Task: estimate the CCSD(T)//ωB97X-D3(BJ) result for the gas-phase dissociative electron attachment e⁻ + MgHEt → MgEt + H⁻ (remark: not checked against measurements).
Answer: thermochemical threshold energy at 0 K 2.23 eV